DFT results

We ran r²SCAN+rVV10 on GaSbOS2 (P4/nmm, #129) (remark: doubtful: it includes the strain energy of another functional's geometry) and found that its formation enthalpy is -0.66 eV per atom. We ran r²SCAN0 on SrNbNO2 (I4cm, #108) (ε_[110] = -0.5%, uniaxial) and found that its cell volume per atom is 13.2 Å^3/atom. We ran r²SCAN+D3(BJ)-ATM on Sc2PN (P4/mmm) and found that its cell volume per atom is 15.1 Å^3/atom. We ran WC on VGeSi (I4mm, #107) (cell parameters taken from WGeSi) and found that its calculated band gap E_g is 0.00 eV. We ran HISS on LaYMo2N6 (Amm2, #38) (-2.25% (010) biaxial strain, out-of-plane dimension fixed) and found that its calculated E_g (direct) is 2.183 eV. When Cu2MnSiSe4 (I-42m, #121) is calculated with PBEsol+U+SOC, the magnetic moment is 0.62 μB per atom. We ran r²SCAN+D3(BJ) on PtVTe3S (P3m1, #156) and found that its cell volume per atom is 23.8 Å^3/atom. When LaTi2GaC (P4/mmm) is calculated with WC, the magnetic moment is 0.06 μB per atom. When Ge2BiGaTe5 (Cm, #8) (cell parameters taken from Ge2BiSbTe5) is calculated with DFT-PBEsol (remark: doubtful: the gap is so narrow that the bands may be crossed or inverted), the calculated E_g (direct) is 0.128 eV. When HfMn2Cu2Zn (Imm2) is calculated with DFT (r2SCAN), the density ρ is 10.09 g/cm3, the average distance from each atom to its closest neighbor is 2.372 angstrom, the unit cell dimension a is 4.397 angstrom, the unit-cell edge length b is 4.884 angstrom, the lattice parameter c is 7.368 angstrom and the avg. distance from Cu to its 6 NNs is 2.460 angstrom. When WHf2S2Se4 (C2, #5) is calculated with rVV10, the N(E) within ~0.2 eV of E_F is 0.646 states/eV per atom. When ordered Cs0.5Rb1.5Te0.25Se0.75 (Fmm2, #42) is calculated with SevenNet-0 (machine-learned potential), the formation enthalpy is -1.06 eV per atom. When Cd2SnO4 (cadmium stannate) (C2/m, #12) is calculated with SevenNet-l3i5+D3(BJ) (machine-learned potential), the formation enthalpy is -1.33 eV per atom. We ran Tersoff (force field) on Ge5Si3 (Pm) (+2.4% biaxial strain in the (001) plane) and found that its lowest q = 0 optical phonon frequency ν_opt (minus sign if imaginary) is 113.1 cm^-1. We ran AM05 on stannite-type Cu2HgGeS4 and found that its lowest q = 0 optical phonon frequency ν_opt (minus sign if imaginary) is 46.35 cm^-1. When NaSr2AsO (P4/mmm, #123) is calculated with r²SCAN+rVV10, the cell volume per atom is 22.5 Å^3/atom. When InGaAlAs3 (Cm, #8) is calculated with DSH, the calculated E_g (direct) is 1.562 eV. When PtAg3 (Pm-3m, #221) (ε_[111] = +3%, uniaxial) is calculated with HSEsol (remark: doubtful: differences from other cells or methods may come from unequal k-meshes, smearings or other settings), the lowest q = 0 optical phonon frequency ν_opt (minus sign if imaginary) is 109.4 cm^-1. When InGa2N2As (P3m1, #156) (+2.4% isotropic strain within the (10-10) plane) is calculated with hybrid DFT (HSE06), the calculated band gap E_g is 0.00 eV. We ran rVV10 on Cd4SbAs3Br4 (Cm, #8) and found that its avg. distance from Sb to its 3 NNs is 2.761 angstrom and its avg. distance from As to its 3 NNs is 2.624 angstrom. We ran PET-MAD-S 1.6+D3(BJ) (machine-learned potential) on Cs3RbTeHI (I4mm, #107) and found that its elastic Debye temperature θ_D is 119.1 K. When Zr4Rh4BiSb3 (P-43m, #215) is calculated with DFT-PBEsol, the formation enthalpy is -0.95 eV per atom. We ran MACE-MPA-0 (machine-learned potential) on L12 trinickel aluminide (+0.8% isotropic strain within the (001) plane) (remark: without LO-TO splitting) and found that its highest optical phonon frequency at Γ is 303 cm^-1. When MgBeSn2P4 (I-4, #82) is calculated with PET-OMAD-S (machine-learned potential), the cell volume per atom is 22.0 Å^3/atom.